Calculated properties

Ag1 Mg4 Y3 [No. 123] by r2SCAN -> average QTAIM atomic volume of Y 23.5 Å³, average QTAIM atomic volume of Mg 23.2 Å³, average QTAIM atomic volume of Ag 38.6 Å³
Ca3 Cu6 Ga5 [No. 71] by r2SCAN -> average QTAIM atomic volume of Ca 13.2 Å³, average QTAIM atomic volume of Cu 16.2 Å³, average QTAIM atomic volume of Ga 19.9 Å³
Ru2 Sc3 Zr1 [No. 123] by r2SCAN -> average QTAIM atomic volume of Sc 11.3 Å³, average QTAIM atomic volume of Zr 29.7 Å³, average QTAIM atomic volume of Ru 25.0 Å³
Ga12 Hf1 [No. 204] by r2SCAN -> average QTAIM atomic volume of Hf 15.0 Å³, average QTAIM atomic volume of Ga 18.0 Å³
C3 Mo1 Sc2 [No. 55] by r2SCAN -> average QTAIM atomic volume of Sc 9.7 Å³, average QTAIM atomic volume of Mo 13.4 Å³, average QTAIM atomic volume of C 13.0 Å³
Ce1 La3 O6 [No. 148] by r2SCAN+U -> average QTAIM atomic volume of La 20.3 Å³, average QTAIM atomic volume of Ce 18.3 Å³, average QTAIM atomic volume of O 17.2 Å³
CaPdAuSi2 [I-4m2] by r2SCAN -> average QTAIM atomic volume of Ca 13.3 Å³, average QTAIM atomic volume of Pd 20.1 Å³, average QTAIM atomic volume of Au 23.3 Å³, average QTAIM atomic volume of Si 16.7 Å³
Ag1 La1 S2 Sr1 Te1 [No. 63] by r2SCAN+rVV10 -> average QTAIM atomic volume of Ag 20.7 Å³, average QTAIM atomic volume of Sr 20.6 Å³, average QTAIM atomic volume of La 21.7 Å³, average QTAIM atomic volume of Te 41.7 Å³, average QTAIM atomic volume of S 33.9 Å³
Sr7Ge6 [Pnma] by r2SCAN -> average QTAIM atomic volume of Sr 22.0 Å³, average QTAIM atomic volume of Ge 40.1 Å³
Cr1 Mn1 V6 [No. 38] by r2SCAN -> average QTAIM atomic volume of V 12.3 Å³, average QTAIM atomic volume of Cr 14.5 Å³, average QTAIM atomic volume of Mn 15.6 Å³
Ba2Zn3Sn [Fmmm] by r2SCAN -> average QTAIM atomic volume of Ba 30.3 Å³, average QTAIM atomic volume of Zn 26.8 Å³, average QTAIM atomic volume of Sn 40.1 Å³
Cu2 F8 Tl1 Y1 [No. 97] by r2SCAN+U -> average QTAIM atomic volume of Tl 26.9 Å³, average QTAIM atomic volume of Y 11.8 Å³, average QTAIM atomic volume of Cu 11.2 Å³, average QTAIM atomic volume of F 13.9 Å³
Hf3 Ir12 Sc1 [No. 123] by r2SCAN -> average QTAIM atomic volume of Sc 8.7 Å³, average QTAIM atomic volume of Hf 10.8 Å³, average QTAIM atomic volume of Ir 16.9 Å³
Ir1 La2 Mg4 Ru1 [No. 38] by r2SCAN -> average QTAIM atomic volume of La 26.0 Å³, average QTAIM atomic volume of Mg 11.4 Å³, average QTAIM atomic volume of Ru 43.0 Å³, average QTAIM atomic volume of Ir 44.1 Å³
Ce3CmZr4O14 [No. 166] by r2SCAN+U -> average QTAIM atomic volume of Ce 17.6 Å³, average QTAIM atomic volume of Cm 17.3 Å³, average QTAIM atomic volume of Zr 10.1 Å³, average QTAIM atomic volume of O 14.2 Å³
Ca2 La1 Si4 Zn4 [No. 71] by r2SCAN -> average QTAIM atomic volume of Ca 14.2 Å³, average QTAIM atomic volume of La 22.4 Å³, average QTAIM atomic volume of Zn 18.2 Å³, average QTAIM atomic volume of Si 23.9 Å³
As1 Ge2 Te6 [No. 15] by r2SCAN+rVV10 -> average QTAIM atomic volume of Ge 18.6 Å³, average QTAIM atomic volume of As 21.0 Å³, average QTAIM atomic volume of Te 32.9 Å³
Bi1 Sb2 Te3 Y6 [No. 12] by r2SCAN+rVV10 -> average QTAIM atomic volume of Y 17.1 Å³, average QTAIM atomic volume of Bi 43.0 Å³, average QTAIM atomic volume of Sb 41.9 Å³, average QTAIM atomic volume of Te 41.8 Å³
B1 C1 La1 Ni1 [No. 129] by r2SCAN -> average QTAIM atomic volume of La 19.3 Å³, average QTAIM atomic volume of Ni 12.5 Å³, average QTAIM atomic volume of B 7.0 Å³, average QTAIM atomic volume of C 16.8 Å³
Ba1 H2 O14 Se4 V2 [No. 14] by r2SCAN+U -> average QTAIM atomic volume of Ba 23.9 Å³, average QTAIM atomic volume of V 7.4 Å³, average QTAIM atomic volume of H 1.4 Å³, average QTAIM atomic volume of Se 14.9 Å³, average QTAIM atomic volume of O 14.4 Å³
Nb1 Ru1 Ta4 [No. 65] by r2SCAN -> average QTAIM atomic volume of Ta 16.6 Å³, average QTAIM atomic volume of Nb 15.9 Å³, average QTAIM atomic volume of Ru 19.9 Å³
VMnRuSi [F-43m] by r2SCAN -> average QTAIM atomic volume of V 8.8 Å³, average QTAIM atomic volume of Mn 11.1 Å³, average QTAIM atomic volume of Ru 16.2 Å³, average QTAIM atomic volume of Si 11.7 Å³
InAlP2 [I-42d] by r2SCAN -> average QTAIM atomic volume of In 20.9 Å³, average QTAIM atomic volume of Al 6.4 Å³, average QTAIM atomic volume of P 32.2 Å³
La2 Ni1 Si1 [No. 38] by r2SCAN -> average QTAIM atomic volume of La 25.3 Å³, average QTAIM atomic volume of Ni 21.0 Å³, average QTAIM atomic volume of Si 25.1 Å³